We ran r2SCAN meta-GGA on TaVWC2 (space group #160) and found that its ΔE_f is -0.45 eV per atom.
We ran r2SCAN meta-GGA on LaPt5 (space group #191) and found that its ΔE_f is -0.83 eV per atom.
We ran revPBE on ordered Mg2Sn0.25Ge0.75 (space group #221) and found that its ΔE_f is -0.23 eV per atom.
We ran rev-vdW-DF2 on LiMg2P2 (space group #139) and found that its ΔE_f is -0.41 eV per atom.
When Tl2Bi2TeSe3 (space group #8) is calculated with GGA-PBE, the ΔE_f is -0.41 eV per atom.
When WSi3C4 (space group P3m1) is calculated with GGA-PBEsol, the ΔE_f is 0.02 eV per atom.
When ScCu2 (space group #139) is calculated with PET-OMAD-S (machine-learned potential), the ΔE_f is -0.25 eV per atom.
When Mg4Ag3PdSb4 (space group #215) is calculated with GGA-PBEsol, the ΔE_f is -0.36 eV per atom.